First-principles data

compound	system	theory	remark	result
clean Cu(111)	ordered monolayer of the thiol C8H18S (R-SH → RS* + ½ H2, R = octyl), 4.55 molecules per square nanometre, with 1 in the computational cell	rev-vdW-DF2	not checked against measurements; without the metal adatoms that real thiolates bind	reaction energy per molecule (from the uncoated surface and the gas, negative if favourable) -1.71 eV; reaction energy per area (from the uncoated surface and the gas, negative if favourable) -7.8 eV/nm²
clean (-111) surface of monoclinic HfO2	ordered monolayer of the carboxylic acid C19H38O2 (R-COOH → RCOO* + H*, R = octadecyl, H* on a surface anion), 4.58 molecules per square nanometre, with 2 in the computational cell	BEEF-vdW on rev-vdW-DF2 geometries	not checked against measurements	reaction energy per molecule (from the uncoated surface and the gas, negative if favourable) -2.51 eV
clean Mo(110)	ordered monolayer of the phosphonic acid C2H7O3P (R-PO(OH)2 → RPO3H* + ½ H2, R = ethyl), 4.77 molecules per square nanometre, with 1 in the computational cell	r2SCAN+rVV10 on rev-vdW-DF2 geometries	not checked against measurements	reaction energy per molecule (from the uncoated surface and the gas, negative if favourable) -3.18 eV; work function of the uncoated surface 4.76 eV
clean α-Al2O3(0001) surface	ordered monolayer of the phosphonic acid C6H7O3P (R-PO(OH)2 → RPO3H* + H*, R = phenyl, H* on a surface anion), 5.11 molecules per square nanometre, with 2 in the computational cell	BEEF-vdW on rev-vdW-DF2 geometries	not checked against measurements; protons moved, so the layer isn't quite the equation's product; includes a rearrangement of the surface	reaction energy per molecule (from the uncoated surface and the gas, negative if favourable) -2.88 eV
bare TiN(100)	ordered monolayer of the thiol C11H24OS (R-SH → RS* + ½ H2, R = 11-hydroxyundecyl), 4.48 molecules per nm², 2 per cell	BEEF-vdW on rev-vdW-DF2 geometries	not checked against measurements	reaction energy per molecule (from the uncoated surface and the gas, negative if favourable) -1.64 eV; work function of the uncoated surface 3.14 eV
clean W(110)	ordered monolayer of the alkyne C14H26 (R-C≡CH → RCC* + ½ H2, R = dodecyl), 4.72 molecules per square nanometre, with 1 in the computational cell	rev-vdW-DF2	not checked against measurements	reaction energy per molecule (from the uncoated surface and the gas, negative if favourable) -4.63 eV; reaction energy per area (from the uncoated surface and the gas, negative if favourable) -21.8 eV/nm²; work function of the uncoated surface 5.07 eV
α-quartz SiO2(0001) with a surface concentration of geminal silanols of 9.7 × 10¹⁴ cm⁻²	ordered monolayer of the silanetriol C12H28O3Si (O-H* + R-Si(OH)3 → O-Si(OH)2R* + H2O, R = dodecyl), 3.25 molecules per square nanometre, with 2 in the computational cell	BEEF-vdW on rev-vdW-DF2 geometries	not checked against measurements; the silanes aren't cross-linked	reaction energy per molecule (from the uncoated surface and the gas, negative if favourable) -0.82 eV
bare anatase TiO2(101)	ordered monolayer of the phosphonic acid C4H11O3P (R-PO(OH)2 → RPO3H* + H*, R = butyl, H* on a surface anion), 3.45 molecules per nm², 2 per cell	rev-vdW-DF2	not checked against measurements	reaction energy per molecule (from the uncoated surface and the gas, negative if favourable) -2.42 eV; reaction energy per area (from the uncoated surface and the gas, negative if favourable) -8.3 eV/nm²
bare (111)-oriented Cu2O surface	ordered monolayer of the phosphonic acid C4H11O3P (R-PO(OH)2 → RPO3H* + H*, R = butyl, H* on a surface anion), 4.84 molecules per square nanometre, with 3 in the computational cell	rev-vdW-DF2	not checked against measurements; a non-stoichiometric surface may be more stable; not every molecule is bonded to the surface; protons moved, so the layer isn't quite the equation's product; includes a rearrangement of the surface	reaction energy per molecule (from the uncoated surface and the gas, negative if favourable) -2.20 eV; reaction energy per area (from the uncoated surface and the gas, negative if favourable) -10.6 eV/nm²
clean Ru(0001)	ordered monolayer of the carboxylic acid C9H18O2 (R-COOH → RCOO* + ½ H2, R = octyl), 4.54 molecules per square nanometre, with 2 in the computational cell	optB88-vdW on rev-vdW-DF2 geometries	not checked against measurements	reaction energy per molecule (from the uncoated surface and the gas, negative if favourable) -2.32 eV
clean Co(0001)	ordered monolayer of the carboxylic acid C13H26O2 (R-COOH → RCOO* + ½ H2, R = dodecyl), 3.81 molecules per square nanometre, with 1 in the computational cell	optB88-vdW on rev-vdW-DF2 geometries	not checked against measurements	reaction energy per molecule (from the uncoated surface and the gas, negative if favourable) -2.45 eV